DFT results

IrTaHf2 (P4/mmm), (110) surface, 4.6 Å film | SCAN+rVV10 | density of states within about 0.2 eV of the Fermi level: 0.746 states/eV per atom
BiLuO3 (Pnma), (100) surface, 6.1 Å film | HSE06 | calculated smallest direct gap: 3.716 eV
ZrAg4 (Immm), (001) surface, 7.3 Å film | SCAN+rVV10 (remark: doubtful: it includes the strain energy of another functional's geometry) | surface energy: 1.17 J/m²
MgPb2SSe2 (P3m1) | HSE06 | lattice constant a: 4.126 Å | lattice constant c: 10.32 Å | density: 6.857 g/cm³ | mean distance to the nearest neighbour: 2.882 Å | shortest distance between two atoms: 2.705 Å